DFT results

cubic Ni (nickel) (Fm-3m), B interstitial at the 1/2⟨110⟩ edge dislocation, b = 1/2⟨110⟩, ξ ∥ ⟨112⟩, (111) glide plane, defect repeated periodically every 8.7 Å along the line by RPBE => dNN(B) at the dislocation core 1.92 Å, Löwdin Q(B), core site -1.15 e, m_Hirshfeld(B) at the dislocation core 0.04 Bohr magnetons, lowest-energy site to core center distance 0.6 Å, excess Voronoi volume of its most stable site in the clean dislocation core 1.6 %